| crystal | space group | case | method | remark | result |
|---|---|---|---|---|---|
| Ca5B3O9F | No. 8 | under 8 GPa pressure | DFT (PBEsol) | - | calculated energy gap 4.62 eV |
| ordered Ga0.5Al0.5N | No. 8 | [100] axis strained uniaxially by +0.75% | r2SCAN meta-GGA | - | calculated energy gap 3.44 eV |
| Zn2AuMgSe4 | No. 121 | (001) biaxial strain, ε = +1.2% | r2SCAN+SOC | - | volume 24.4 A^3/atom |
| Mg2Nb2S7 | C2/m | - | HSE06 hybrid DFT | - | ρ_calc 2.790 g cm⁻³; mean nearest-neighbor separation 2.354 Å; unit-cell parameter a 7.686 Å; b-axis lattice constant 11.23 Å; c 6.381 Å; ∠(a, c) of the conventional cell 97.20 ° |
| GaIn4As3Sb2 | No. 160 | - | PET-OMAD-S (machine-learned potential) | - | Hill shear modulus 22.07 GPa; Young's modulus E in the Hill approximation 57.22 GPa; C11 78.19 GPa; C12 30.19 GPa; C13 28.56 GPa; C33 90.22 GPa |
| Cu5Ti | No. 65 | - | EAM (force field) | doubtful: it relaxed to a cell whose proportions differ from the given one's by over 8% | min. optical phonon freq. at Γ (imag. as negative) 90.81 cm-1 |
| WV4C4 | No. 87 | - | GFN1-xTB (tight binding) | - | Hill shear modulus 122.1 GPa; Young's modulus E in the Hill approximation 306.8 GPa; C11 412.1 GPa; C12 105.0 GPa; C13 108.8 GPa; C33 418.8 GPa |
| SnPtLuLi | No. 216 | - | SG4 | - | C44 87.30 GPa; Poisson's ratio (Hill) 0.263; speed of sound (longitudinal, polycrystalline) 4.090 km/s; shear sound speed (polycrystalline) 2.321 km/s; θD from elastic constants 294.6 K |